Simulation summary

Cu3O16P4Pb3 (No. 15) | hybrid DFT (HSE06) | calculated lowest direct bandgap 3.68 eV
Fe3O6PoSr2 (No. 121) | hybrid DFT (HSE06) | calculated lowest direct bandgap 2.21 eV | calculated band gap including spin-orbit coupling 1.43 eV
Sb3Te5 (No. 164) | r2SCAN+rVV10 | calculated lowest direct bandgap 0.26 eV
Hf2S5 (No. 11) | r2SCAN+rVV10 | calculated lowest direct bandgap 1.51 eV
cobalt oxyfluoride (CoOF) (No. 31) | hybrid DFT (HSE06) | calculated lowest direct bandgap 3.21 eV
copper(III) oxide (Cu2O3) (No. 167) | DFT (r2SCAN) | calculated lowest direct bandgap 0.72 eV
CdS3Zn2 (No. 9) | hybrid DFT (HSE06) | calculated lowest direct bandgap 2.82 eV
GeMnO4 (No. 109) | hybrid DFT (HSE06) | calculated lowest direct bandgap 2.82 eV
Zr3MoN5 (P21/m) | DFT (r2SCAN) | calculated lowest direct bandgap 0.32 eV
Be4N3Na (No. 63) | hybrid DFT (HSE06) | calculated lowest direct bandgap 5.50 eV
Se4SrY2 (No. 10) | DFT (r2SCAN) | calculated lowest direct bandgap 1.66 eV
O5RuV2 (No. 15) | hybrid DFT (HSE06) | calculated lowest direct bandgap 1.38 eV | density ρ 5.67 g/cm^3